How well do first-principles methods describe Nb3S4 (P63/m)?

Band gap. Calculations give 0.00 eV with DFT (PBEsol), 0.00 eV with LAK, 0.00 eV with revPBE, 0.00 eV with HSE06 hybrid DFT, 0.00 eV with DFT-LDA, 0.00 eV with r2SCAN+rVV10, 0.00 eV with r2SCAN meta-GGA, 0.00 eV with DFT (PBE), 0.00 eV with WC, 0.00 eV with r2SCAN+SOC, 0.00 eV with vdW-DF, 0.00 eV with B3LYP and 0.00 eV with rMS-RPBEl. Measurements give 0 eV (a metal, no gap).

Lattice constant a. Calculations give 9.638 Å with DFT (PBE), 9.628 Å with r2SCAN meta-GGA and 9.538 Å with DFT (PBEsol). In the lab it is 9.583 Å (hexagonal) and 9.581 Å (hexagonal).

Superconducting temperature. Calculations give 7.4 K with r2SCAN meta-GGA, 8.3 K with r2SCAN, by Allen and Dynes formula and 8 K with r2SCAN, by McMillan's formula. Measurements give 4 K (single crystal) and 3.83 K (hexagonal, single crystal, SQUID magnetisation).

Lattice constant c. Calculations give 3.395 Å with r2SCAN meta-GGA, 3.341 Å with DFT (PBEsol) and 3.389 Å with DFT (PBE). Experiment gives 3.375 Å (hexagonal).